Calculated properties

When Zr3Mo (space group P4/mmm) is calculated with r2SCAN meta-GGA, the interband ε2 (0.5 eV) is 83, the interband ε2 (0.75 eV) is 66, the interband ε2 (1 eV) is 27, the interband ε2 (1.25 eV) is 24, the interband ε2 (1.5 eV) is 23 and the interband ε2 (2 eV) is 18.

When monoclinic Rb3As2 (space group No. 15) is calculated with r2SCAN+rVV10, the states at the Fermi level is 0.68 per eV per atom.